{"formula": "cubic Ba2CaRuO6", "sg": "Fm-3m", "xc": "HSE06", "remark": "not the ground state", "spin polarisation in the vicinity of the Fermi level [%]": 100, "maximum atom-resolved spin moment [Bohr magnetons]": 1.309}
{"formula": "Zr2Ti6Si7Ge", "sg": "Cm", "case": "neutral Si vacancy (site 1 of 5), 32-atom cell, from the pure elements", "xc": "MACE-MPA-0 (machine-learned potential)", "defect formation enthalpy ΔHf [eV]": 2.25}
{"formula": "tetragonal Zr2Ti2CrN5", "sg": "I4/mmm", "case": "neutral N vacancy (next to 1 Cr, 1 Ti and 4 Zr), 50-atom supercell", "xc": "PBEsol", "near-Fermi-level density of states (DOS, window half-width ≈ 0.4 eV) [states/eV per atom]": 0.406, "spin polarisation in the vicinity of the Fermi level [%]": 3.76, "total spin moment ms of the cell [Bohr magnetons]": 13.16, "maximum atom-resolved spin moment [Bohr magnetons]": 2.368}
{"formula": "MgNi2", "sg": "Fd-3m", "case": "Ag substituting for Ni, 1 in 16", "xc": "LDA", "near-Fermi-level density of states (DOS, window half-width ≈ 0.4 eV) [states/eV per atom]": 0.864}
{"formula": "Cu2InAlTe4", "sg": "I-4", "case": "(100) surface, 12.2 Å film", "xc": "PET-OMat-S (machine-learned potential)", "E_surf [J/m^2]": 0.48}
{"formula": "NbO-type tungsten mononitride (110)", "case": "9.6-Å-thick slab", "xc": "HSE06", "remark": "doubtful: it includes the strain energy of another functional's geometry", "E_surf [J/m^2]": 3.66}
{"formula": "Sr2NiO3Cl", "case": "slab model of the (100) surface, ~8 Å thick, outermost Ni replaced by V", "xc": "PBEsol", "CBM depth below vacuum [eV]": 3.21}
{"formula": "Ba3MgAg2", "sg": "P4/mmm", "case": "Au substituting for Ag, 1 in 8", "xc": "PET-MAD-S 1.6 (machine-learned potential)", "ΔE_sub [eV]": -1.08}
{"formula": "TaNb5Mo6", "sg": "C2/m", "case": "Ti substituting for Nb (site 3 of 3), 1 in 10", "xc": "PBEsol", "ΔE_sub [eV]": 0.10}
{"formula": "MnSbS2Cl", "sg": "Pnma", "xc": "LDA", "remark": "not the ground state", "maximum atom-resolved spin moment [Bohr magnetons]": 4.708}
{"formula": "hexagonal Y2PtSi3", "sg": "P6/mmm", "case": "Zr on the Y site (next to 12 Si), substitution level 1/8", "xc": "r2SCAN", "remark": "doubtful", "ΔE_sub [eV]": 0.94}
{"formula": "orthorhombic Ge3Si2C3", "sg": "Fmm2", "case": "neutral Si vacancy, relative to the pure elements, supercell of 64 atoms", "xc": "MACE-MPA-0 (machine-learned potential)", "defect formation enthalpy ΔHf [eV]": 1.39}
{"formula": "triclinic CrGe2F6", "sg": "P-1", "case": "2D sheet, 2-layer stack", "xc": "PBEsol+DMFT", "largest local d moment surviving at long times in the paramagnet [Bohr magnetons]": 3.934, "max. instantaneous d moment [Bohr magnetons]": 3.958}
{"formula": "La2Ni2Ga", "sg": "C2/c", "case": "(010) surface, 5.5 Å film", "xc": "HSEsol", "remark": "doubtful: it includes the strain energy of another functional's geometry", "E_surf [J/m^2]": 1.04}
{"formula": "tetragonal YRh3P (100)", "sg": "I4mm", "case": "7.9-Å-thick slab", "xc": "HSE06", "near-Fermi-level density of states (DOS, window half-width ≈ 0.2 eV) [states/eV per atom]": 0.340}
{"formula": "rhombohedral HgInAsSe", "sg": "R3m", "case": "Ti on the In site, substitution level 1/7", "xc": "vdW-DF2", "remark": "doubtful", "total spin moment ms of the cell [Bohr magnetons]": 0.004, "maximum atom-resolved spin moment [Bohr magnetons]": 0.001}